Calculated properties

amorphous SiO2 of ordinary density, built by bond switching, reaction Si-O + HCl → Si-Cl + H-O of one molecule with one Si-O bond, at the bond with the lowest transition state found / rev-vdW-DF2 on r2SCAN+rVV10 geometries (remark: barely checked against measurements; the glass is a bond-switching model; probably about 0.2 eV too low, to judge by coupled cluster on molecules; the attacked bond doesn't fully break) / transition-state energy above the molecule's lowest state beside the bond: 0.53 eV